Q: What does DFT (PBEsol) give for the (11-20) surface of ScGaN2 (P3m1) (8.5 Å film)?
A: The EA is 2.34 eV.

Task: estimate the SCAN result for the Na₂Zn₂S₃ (010) surface (#14) (7.1 Å slab).
Answer: EA 2.11 eV

Q: What does PBE+D2 give for an atomically thin sheet of rhombohedral CrCl₃ (#148) (1-layer slab)?
A: The EA is 4.82 eV.

Q: What does DFT (PBE) give for the (11-20) surface of InAlPAs (R3m) (6.1 Å film)?
A: The EA is 4.89 eV.

Q: What does r2SCAN meta-GGA give for the orthorhombic Bi₂Se₃ (100) surface (#62) (5.8 Å slab)?
A: The EA is 4.45 eV.

Q: What does HSE06@PBE give for an atomically thin sheet of InGaSe₂ (#156) (3-layer-thick film) (remark: doubtful)?
A: The EA is 4.24 eV.

Task: estimate the vdW-DF-cx result for the (100) surface of Ga2AlAs2Sb (I-4m2) (8.4 Å film).
Answer: EA 3.86 eV

Q: What does DFT (PBE) give for the Sn₂Si₃C₄Ge (112̄0) surface (#156) (3.4 Å slab)?
A: The EA is 3.80 eV.

Task: estimate the DFT (PBE) result for the YScAlN₃ (100) surface (#12) (14.4 Å slab).
Answer: EA 2.39 eV

Q: What does DFT-LDA give for the CdHg₂S₃ (112̄0) surface (#156) (4.2 Å slab)?
A: The EA is 4.44 eV.

Task: estimate the HSE03 result for the Li₃As (110) surface (#225) (6.5 Å slab).
Answer: EA 3.30 eV

Task: estimate the DFT-LDA result for the (11-20) surface of In2NAs (R3m) (7.7 Å film).
Answer: EA 4.63 eV

Q: What does DFT (PBEsol) give for the (110) surface of chalcopyrite CdGeAs2 (I-42d) (4.2 Å film)?
A: The EA is 4.39 eV.

Q: What does revPBE give for an atomically thin sheet of GaSe?
A: The EA is 3.63 eV.

Q: What does r2SCAN+D3(BJ) give for an atomically thin sheet of ThTe₂I₂ (#12) (3-layer-thick film)?
A: The EA is 4.37 eV.

Q: What does HSE06 hybrid DFT give for the In₂GaPAs₂ (112̄0) surface (#156) (8.4 Å slab)?
A: The EA is 3.76 eV.

Task: estimate the DFT-LDA result for the Ga₄AlSb₅ (100) surface (#44) (4.4 Å slab).
Answer: EA 4.02 eV

Task: estimate the PW91 result for the LuF₃ (112̄0) surface (#164) (7.7 Å slab).
Answer: EA 1.75 eV

Q: What does MS2 give for the (110) surface of rock-salt CsCl (Fm-3m) (7.3 Å film)?
A: The EA is 0.98 eV.

Task: estimate the HSE06@PBE result for an atomically thin sheet of Ga₄Se₃S (#8) (1-layer slab) (remark: doubtful).
Answer: EA 3.35 eV

Q: What does PBE+D3 give for a sheet of ZnSnBr6 (R3) (3 layers)?
A: The EA is 5.56 eV.

Task: estimate the PBE+D3(BJ) result for a sheet of Janus PtSSe (P3m1) (2 layers) (remark: doubtful).
Answer: EA 5.36 eV

Task: estimate the DFT (PBEsol) result for the monoclinic AlGaO₃ (100) surface (5.9 Å slab).
Answer: EA 4.03 eV

Q: What does revPBE give for the In₃P₂As (100) surface (#44) (8.3 Å slab)?
A: The EA is 3.73 eV.

Q: What does DFT (PBE) give for a sheet of Ge5S7Se3 (remark: doubtful)?
A: The EA is 5.67 eV.

Task: estimate the r2SCAN meta-GGA result for the hexagonal GeO₂ (0001) surface (9.6 Å slab).
Answer: EA 4.80 eV

Q: What does WC give for the (11-20) surface of InBAsBi (R3m) (8.3 Å film)?
A: The EA is 3.95 eV.

Task: estimate the r2SCAN+rVV10 result for an atomically thin sheet of W₂S₃Te (#26) (1-layer slab) (remark: doubtful).
Answer: EA 3.34 eV

Q: What does DFT (PBEsol) give for the (001) surface of α-cristobalite SiO2 (P41212) (5.3 Å film)?
A: The EA is 4.92 eV.
Measurements on SiO2 (amorphous) find an electron affinity of 0.9 eV (298 K).

Q: What does HSE06@PBE give for the LaSi₂TaO₈ (100) surface (#119) (10.3 Å slab)?
A: The EA is 3.22 eV.

Q: What does AM05 give for the CdZnSe₂ (112̄0) surface (#160) (6.2 Å slab)?
A: The EA is 3.72 eV.

Q: What does PBEsol+D3 give for an atomically thin sheet of Sn₃SSe₅ (#8) (1-layer slab) (remark: doubtful)?
A: The EA is 5.04 eV.